First-principles data

formula, system, method, remark, energy penalty for substitutional occupancy by H relative to its most stable state there [eV], energy of H in the interstitial position above its ground-state configuration there [eV]
H diffusion along the coincidence interface of Cu(111) with C-terminated 3C-SiC(-1-1-1), "near-coincidence 13:9 cell, rotated through 13.9°, SiC layer under -1.4% and -1.4% in-plane strain", r²SCAN, this method missed its lab check; an idealized interface, 0.00, 0.30
H diffusion along the Σ9 (221)[1-10] symmetric tilt grain boundary in fcc Cu, -, PBEsol, the same calculation in r2SCAN missed its lab check, 0.62, 0.00
H diffusion along the Σ17 (530)[001] symmetric tilt grain boundary in bcc Mo, -, PBEsol, the same calculation in r2SCAN missed its lab check, 1.37, 0.00
H diffusion along the coincidence interface of Ir(111) with O-terminated α-quartz SiO₂(0001), "near-coincidence 13:4 cell, rotated through 13.9°, SiO₂ layer under -0.4% and -0.4% in-plane strain", r²SCAN, this method missed its lab check; an idealized interface, 1.20, 0.00